Formula	Space group	System	Functional	Remark	Result
Ba2AuAg3Sn4	C222	Cs substituting for Ba, 1 in 6	rev-vdW-DF2	doubtful: it includes the strain energy of another functional's geometry	substitution energy E_sub 1.86 eV
Ir3Zn2	R-3m	-	HSE	-	density of states N(E) averaged over approximately EF ± 0.4 eV 0.391 states/eV per atom
Ta5Mo	P4/mmm	(110) surface, 9.2 Å film	HISS	-	workfunction 5.07 eV
Ca2Al2O5	Fmmm	Ga substituting for Al (4-fold site), 1 in 8	GGA-PBEsol	-	calculated largest gap near EF 3.216 eV; calculated HOMO-LUMO gap 3.216 eV
orthorhombic WCrB	Pnma, #62	(001) facet, d_slab = 10.6 Å	r²SCAN	-	workfunction 4.50 eV
tetragonal VCuZn6	P4/mmm, #123	neutral vanadium-on-Zn antisite (next to 2 Cu, 2 V and 8 Zn), 32-atom host supercell	HSE12s	-	density of states N(E) averaged over approximately EF ± 0.4 eV 0.282 states/eV per atom
triclinic SrTeH2F4	P-1, #2	-	r²SCAN	doubtful	CBM effective mass 0.54 mₑ
rhombohedral LiIrBi2O6	R3, #146	-	r2SCAN+D3(BJ)	-	density of states N(E) averaged over approximately EF ± 0.4 eV 0.451 states/eV per atom
tetragonal BaCu2P2	P4/nmm, #129	(100) facet, d_slab = 6.3 Å	HSE	-	workfunction 3.88 eV
monoclinic Cd4ZnSTe4	Cm, #8	Br_Te defect (site 2 of 4), 1-in-12 replacement	vdW-DF3-opt2	doubtful: it includes the strain energy of another functional's geometry	substitution energy E_sub 0.01 eV
monoclinic Cu3Al5	C2/m, #12	(100) facet, d_slab = 13.9 Å	r²SCAN	doubtful	density of states N(E) averaged over approximately EF ± 0.2 eV 0.334 states/eV per atom
tetragonal MgTiCuIn	P4mm, #99	(110) facet, d_slab = 8.5 Å	r²SCAN	-	density of states N(E) averaged over approximately EF ± 0.2 eV 0.920 states/eV per atom